DFT results

Task: estimate the r2SCAN+rVV10 result for the Ga2Hg (11-21) surface (P-3m1).
Answer: surface energy γ 0.55 J/m^2

Q: What does r2SCAN+rVV10 give for the Pb2S3 (111) surface (C2/m)?
A: The surface energy γ is 0.29 J/m^2.

Task: estimate the r2SCAN meta-GGA result for the cubic perovskite lithium barium hydride (211) surface.
Answer: surface energy γ 0.67 J/m^2

Task: estimate the r2SCAN meta-GGA result for the GaGe2LiN4 (010) surface (Pc).
Answer: surface energy γ 1.77 J/m^2

Q: What does r2SCAN meta-GGA give for the Al19Fe7Ga5 (11-23) surface (R-3) (NSP calculation) (remark: perhaps lowered by a distortion)?
A: The surface energy γ is 1.56 J/m^2.

Task: estimate the r2SCAN meta-GGA result for the (10-11) surface of ScBeSi (P63/mmc).
Answer: surface energy γ 1.80 J/m^2

Q: What does r2SCAN+rVV10 give for the (210) surface of TlYTe4 (P4/mcc) (remark: perhaps lowered by a distortion)?
A: The surface energy γ is 0.49 J/m^2.

Q: What does r2SCAN+rVV10 give for the AgGa2LiSe4 (110) surface (I-4)?
A: The surface energy γ is 0.52 J/m^2.

Task: estimate the r2SCAN meta-GGA result for the Cs6MgSn6Tl6 (10-11) surface (R-3).
Answer: surface energy γ 0.16 J/m^2

Q: What does r2SCAN meta-GGA give for the (001) surface of Cs3VO4 (Pnma)?
A: The surface energy γ is 0.24 J/m^2.

Q: What does r2SCAN meta-GGA give for the N8ScZr6 (100) surface (Fm-3m)?
A: The surface energy γ is 1.48 J/m^2.

Task: estimate the r2SCAN+rVV10 result for the (01-12) facet of AcN (actinium nitride) (R3m) (remark: may be polar).
Answer: surface energy γ 0.82 J/m^2

Q: What does r2SCAN meta-GGA give for the BCu2InS4 (102) surface (I-4)?
A: The surface energy γ is 0.48 J/m^2.

Q: What does r2SCAN+rVV10 give for the Cs2GeMgTe4 (11-1) surface (C2/c)?
A: The surface energy γ is 0.26 J/m^2.

Q: What does r2SCAN+rVV10 give for the BeGeN2 (210) surface (Pna2_1) (remark: may be polar)?
A: The surface energy γ is 2.57 J/m^2.

Task: estimate the DFT (PBEsol) result for the (111) surface of Sc2Hg2O (Fd-3m).
Answer: surface energy γ 0.85 J/m^2